Calculated properties

We ran PBE+D3(BJ) on a neutral As vacancy defect (v_As) (site 2 of 5) in Ga6PAs5 (P3m1, trigonal) (36-atom simulation cell) (remark: doubtful) and found that its total spin moment per cell is 0.461 Bohr magnetons and its largest on-site spin moment is 0.042 Bohr magnetons.
When a (11-20)-oriented In2NP surface (P3m1, trigonal) (5.7 Å thick layer) is calculated with DFT-LDA, the conduction band minimum below the vacuum level is 4.90 eV.
We ran r²SCAN on intermetallic Ag2Au3In5 (Pm, monoclinic) and found that its heat of formation is -0.14 eV per atom.
When a (10-10)-oriented indium monobismuthide surface (P6_3/mmc, hexagonal) (14.4 Å thick layer) is calculated with PBE+D3(BJ) (remark: doubtful: it includes the strain energy of another functional's geometry), the surface energy σ is 0.49 J/m².
We ran GGA-PBEsol on the yttrium gallium aluminum nitride YGaAl2N4 (P-42m, tetragonal) and found that its lattice parameter a is 4.606 Å and its c-axis lattice parameter is 4.687 Å.
When Cu replacing Cd (Cu_Cd) (site 1 of 3) in cadmium zinc oxide CdZnO2 (P3m1, trigonal) (on 1 of 9 sublattice sites) is calculated with LAK (remark: doubtful: the cell isn't fully relaxed), the total spin moment per cell is 1.125 Bohr magnetons and the largest on-site spin moment is 0.761 Bohr magnetons.
When a sheet of Mg4I5Br3 is calculated with GGA-PBEsol (remark: doubtful: the cell and its end members may not have kept one structure), the ΔE_mix vs. isostructural 2D MgI2 and 2D MgBr2 is 10.17 meV atom⁻¹.
When a neutral interstitial C atom (C_i) in wurtzite indium mononitride (P6_3mc, hexagonal) (In-rich environment, 36 atoms per supercell) is calculated with GGA-PBEsol, the defect formation energy is 4.21 eV.